r2SCAN+rVV10 predicts that Fe2RuCo3Ga6 (C2/m, No. 12) (remark: doubtful: the cell and its end members may not have kept one structure) has an enthalpy of mixing ΔH_mix from the P4/mmm end members FeCoGa2 and RuCoGa2 of 16.36 meV atom⁻¹.